DFT results

Crystal; Symmetry; Theory; Atomic volume [Å³ per atom]
CoGe3Sc2; Cm, #8; r2SCAN; 16.7
B3MnW3; Cmcm, #63; r2SCAN; 10.4
Bi4PtRh2; Fdd2, #43; r2SCAN; 23.8
BaIn2Rh; Cmcm, #63; r2SCAN; 26.2
Ga2NbTi2; P4/mbm, #127; r2SCAN; 16.4
Br6CsTiTl2; C2/m, #12; r2SCAN+U+rVV10; 36.1
CaNiF4; C2/c; r2SCAN+U; 12.4
Ba2O18Ta4Ti3; P2_1/c, #14; r2SCAN; 12.7